First-principles data

According to DFT (PBE), the (11-20) facet of Al1 Ge1 Sr1 in P-6m2 (8.7 Å thick film) has a density of states N(E) averaged over approximately EF ± 0.2 eV of 0.517 states/eV per atom.
According to r2SCAN meta-GGA, the (11-20) surface of Si2CGe in P3m1 (8.5 Å film) (remark: doubtful) has a density of states N(E) averaged over approximately EF ± 0.2 eV of 0.117 states/eV per atom.
At the DFT (PBE) level, Br1 P1 Ti2 in P-6m2 (remark: doubtful) shows a density of states N(E) averaged over approximately EF ± 0.2 eV of 0.353 states/eV per atom.
According to DFT (PBE), the (001) facet of pyrite-type nickel disulfide in Pa-3 (11.0 Å thick film) has a density of states N(E) averaged over approximately EF ± 0.2 eV of 0.732 states/eV per atom.